Computed values

At the DFT-r2SCAN level, YAsS [C2/m] shows a formation energy of -1.79 eV/atom. At the r²SCAN+rVV10 level, RbC2O2 [P4/mmm] shows a formation energy of -1.09 eV/atom. At the DFT-r2SCAN level, Li3MgN [P-3m1] shows a formation energy of -0.36 eV/atom. At the DFT-r2SCAN level, iridium trisilicide (IrSi3) [P6_3/mmc] shows a formation energy of 0.21 eV/atom. At the DFT-PBEsol level, PaAu2Al2 [I4/mmm] shows a formation energy of -0.45 eV/atom. According to DFT-r2SCAN, La2MgO4 [P4_2/ncm] has a formation energy of -3.45 eV/atom. According to r²SCAN+rVV10, Au2PbSb [P-6m2] has a formation energy of -0.05 eV/atom. According to DFT-r2SCAN, YCuAl [P-62m] has a formation energy of -0.49 eV/atom. At the r²SCAN+rVV10 level, Cs2PtCl4F [P4/mmm] shows a formation energy of -1.74 eV/atom. According to DFT-r2SCAN, Cu3Ni(OH)6Cl2 [R-3m] has a formation energy of -0.99 eV/atom. At the r²SCAN+rVV10 level, Na3H3Se2S [P3m1] shows a formation energy of -0.74 eV/atom. At the r²SCAN+rVV10 level, Sr2AgS2I2 [I4/mmm] shows a formation energy of -1.54 eV/atom. At the r²SCAN+rVV10 level, Ba2ThS6 [P42/nmc] shows a formation energy of -1.95 eV/atom. According to r²SCAN+rVV10, K2TiSe2S [C2/c] has a formation energy of -1.49 eV/atom. At the DFT-r2SCAN level, Pt3Tl4 [R-3m] shows a formation energy of -0.12 eV/atom. According to DFT-r2SCAN, BePH [P4/nmm] has a formation energy of -0.18 eV/atom. At the DFT-HSE06 level, Ba2PtO [I4/mcm] shows a formation energy of -1.61 eV/atom. At the DFT-r2SCAN level, Li5O(OH)3 [Ama2] shows a formation energy of -1.70 eV/atom. At the r²SCAN+rVV10 level, Ca2PBr [R-3m] shows a formation energy of -1.81 eV/atom. At the DFT-r2SCAN level, Ni2BeGa [Fm-3m] shows a formation energy of -0.37 eV/atom. At the DFT-r2SCAN level, NaVN2 [I-42d] shows a formation energy of -0.90 eV/atom. At the DFT-r2SCAN level, LaNi2H6 [P6/mmm] shows a formation energy of -0.46 eV/atom. At the DFT-PBE level, La3Sn [Pm-3m] shows a formation energy of -0.48 eV/atom. According to DFT-PBEsol, SrAgScS3 [Cmcm] has a formation energy of -1.55 eV/atom. According to r²SCAN+rVV10, Cd3SnP2S2 [Pmc2_1] has a formation energy of -0.47 eV/atom. At the HSE06+D3 level, YI3 [R-3] shows a formation energy of -1.61 eV/atom. In the lab, it shows a formation enthalpy of -137 kcal/mol (298 K). At the DFT-r2SCAN level, ScHfNi2H6 [Amm2] shows a formation energy of -0.48 eV/atom. At the DFT-r2SCAN level, CaHgCl4 [P2_1/c] shows a formation energy of -1.74 eV/atom. At the DFT-HSE06 level, Rb2(CO2)2(C2O4) [C2/m] shows a formation energy of -1.45 eV/atom. According to HSE06+D3, WMoS4 [P-6m2] has a formation energy of -0.90 eV/atom. At the DFT-r2SCAN level, LiAgY2S4 [R-3m] shows a formation energy of -1.82 eV/atom. At the DFT-r2SCAN level, LaYRu4B4 [F222] shows a formation energy of -0.59 eV/atom.